Within PBEsol on rescaled r2SCAN geometries, an added carbon atom in amorphous W64B20N16 (in one cell, at the highest saddle of the easiest endless path, with nearby atoms B 1.68, W 2.02, W 2.08, W 2.22, W 2.35 Å away, without zero-point energy) (remark: not checked against measurements; for H in metallic glasses such barriers are mostly above the measured ones; a learned potential made the glass) is found to have an activation energy for permeation per atom, referenced to carbon in diamond of 2.43 eV.
Within DFT (r2SCAN), an extra C atom in amorphous Mo2C (mean over cells, without zero-point energy) (remark: not checked against measurements; exchange with the host's own atoms wasn't searched, and may be easier; for H in metallic glasses such barriers are mostly above the measured ones; a learned potential made the glass) is found to have an activation energy for permeation per atom, referenced to carbon in diamond of 2.38 eV.
an extra He atom in amorphous Ti42Si8N50 (in one cell, at the highest saddle of the easiest endless path, with nearby atoms Ti 1.80, N 1.97, Ti 2.07, Ti 2.11 Å away, without zero-point energy) was studied in PBEsol on rescaled r2SCAN geometries (remark: not checked against measurements; a cell of the glass isn't fully settled; the settled glass's own saddles weren't calculated, which makes the barrier unsure; for H in metallic glasses such barriers are mostly above the measured ones; a learned potential made the glass), where its solution energy plus diffusion barrier per atom, from He gas equals 2.77 eV and its activation energy for diffusion equals 2.34 eV.
Within DFT (r2SCAN), an added chlorine atom in amorphous TiN (in one cell, at the highest saddle of the easiest endless path, with nearby atoms Ti 2.34, Ti 2.39, Ti 2.44, N 2.55, N 2.60, Ti 2.62, N 2.68, Ti 2.97 Å away, without zero-point energy) (remark: not checked against measurements; one hop may have a higher saddle; an unconverged hop may be higher; for H in metallic glasses such barriers are mostly above the measured ones; a learned potential made the glass) is found to have an energy barrier to permeation per permeating atom measured from gas-phase Cl2 of 1.92 eV.
an extra Br atom in amorphous Ti42Si8N50 (mean over cells, without zero-point energy) was studied in PBEsol on rescaled r2SCAN geometries (remark: not checked against measurements; an unconverged hop may be higher; leaves out a cell with no converged saddle; for H in metallic glasses such barriers are mostly above the measured ones; a learned potential made the glass), where its energy barrier to permeation per permeating atom measured from gas-phase Br2 equals 3.22 eV.
an extra He atom in amorphous WN (mean over cells, without zero-point energy) was studied in DFT (r2SCAN) (remark: not checked against measurements; for H in metallic glasses such barriers are mostly above the measured ones; a learned potential made the glass), where its solution energy plus diffusion barrier per atom, from He gas equals 3.71 eV and its activation energy for diffusion equals 2.96 eV.
Within RPBE on rescaled r2SCAN geometries, an added carbon atom in amorphous TaC (one amorphous cell, bottleneck saddle of the minimum-barrier percolation path, C 1.39 Å, Ta 2.02 Å, Ta 2.05 Å, Ta 2.31 Å nearby, zero-point energy excluded) (remark: not checked against measurements; exchange with the host's own atoms wasn't searched, and may be easier; for H in metallic glasses such barriers are mostly above the measured ones; a learned potential made the glass) is found to have an activation energy for permeation per atom, referenced to carbon in diamond of 2.64 eV and an activation energy for diffusion of 2.67 eV.
an added sulfur atom in amorphous Ti35Al15N50 (in one cell, at the highest saddle of the easiest endless path, with nearby atoms Al 2.25, Al 2.33, Ti 2.34, Ti 2.58, Ti 2.79 Å away, without zero-point energy) was studied in DFT (r2SCAN) (remark: not checked against measurements; one hop may have a higher saddle; for H in metallic glasses such barriers are mostly above the measured ones; a learned potential made the glass), where its activation energy of permeability (per atom, from triplet-state S2 gas) equals 0.94 eV.
Within DFT (r2SCAN), an added hydrogen atom in amorphous TaC (no ZPVE, mean of per-cell values) (remark: not checked against measurements; for H in metallic glasses such barriers are mostly above the measured ones; a learned potential made the glass) is found to have an energy barrier to permeation per permeating atom measured from gas-phase H2 of 1.16 eV.
an added sulfur atom in amorphous TiN (no ZPVE, mean of per-cell values) was studied in PBEsol on rescaled r2SCAN geometries (remark: not checked against measurements; an unconverged hop may be higher; one hop may have a higher saddle; for H in metallic glasses such barriers are mostly above the measured ones; a learned potential made the glass), where its activation energy of permeability (per atom, from triplet-state S2 gas) equals 1.60 eV.
Within PBEsol on rescaled r2SCAN geometries, an added chlorine atom in amorphous TiSi (no ZPVE, mean of per-cell values) (remark: not checked against measurements; one hop may have a higher saddle; a saddle's energy may be too low, if the glass itself settled; an unconverged hop may be higher; for H in metallic glasses such barriers are mostly above the measured ones; a learned potential made the glass) is found to have an energy barrier to permeation per permeating atom measured from gas-phase Cl2 of 2.14 eV.
Within DFT (r2SCAN), an added helium atom in amorphous Ti37Al27C36 (no ZPVE, mean of per-cell values) (remark: not checked against measurements; a cell of the glass isn't fully settled; the settled glass's own saddles weren't calculated, which makes the barrier unsure; for H in metallic glasses such barriers are mostly above the measured ones; a learned potential made the glass) is found to have a solution energy plus diffusion barrier per atom, from He gas of 2.81 eV.